Computed values

LAK on r2SCAN geometries run on amorphous InGaZnO4 with a low mass density of 5.53 g cm⁻³, In atom (neighbours O at 2.06, 2.15, 2.20, 2.22, 2.23 and 2.23 Å; nearest metal Zn at 3.07 Å; 5.24 Å from the defect) at an O vacancy holding one H (charge 0; as H on metal; the missing O was bonded to 2 In and 1 Zn; nearest metals Zn at 1.9 Å, In at 2.2 Å, In at 2.2 Å, In at 3.2 Å and Zn at 3.2 Å) (remark: not checked against measurements; a learned potential made the glass; it may ionize in a larger cell; the isotropic part lacks core polarization; this form is never the stable one in HSE06) finished: Fermi contact term for ¹¹⁵In = 37.3 MHz, ¹¹⁵In hyperfine coupling tensor principal component (smallest in magnitude) = 36.4 MHz, principal value of A(¹¹⁵In) with the second-largest magnitude = 36.8 MHz, largest-magnitude principal value of the ¹¹⁵In hyperfine tensor = 38.7 MHz